DFT results

According to HSE06, nickel substituting for silicon in β-SiC (3C polytype, charge -1, spin 3/2, about Td symmetry, nucleus: Si with 4 C at 1.85 to 1.90 Å, 3.07 Å from the atom with the most spin, mean of 12 alike) (remark: the isotropic part lacks core polarization) has an eigenvalue of A(²⁹Si) closest to zero of 0.13 MHz, an intermediate-magnitude principal value of the ²⁹Si hyperfine tensor of 0.39 MHz and a largest-magnitude principal value of the ²⁹Si hyperfine tensor of -0.94 MHz.

According to HSE06, magnesium at an interstitial site in Si (charge +1, spin 1/2, about Td symmetry, nucleus: Si with 4 Si at 2.35 to 2.36 Å, 9.74 Å from the atom with the most spin, mean of 12 alike) (remark: probably depends on the cell's size; sensitive to the k-mesh; the isotropic part lacks core polarization) has an eigenvalue of A(²⁹Si) closest to zero of -3.57 MHz, an intermediate-magnitude principal value of the ²⁹Si hyperfine tensor of -3.78 MHz and a largest-magnitude principal value of the ²⁹Si hyperfine tensor of -4.44 MHz.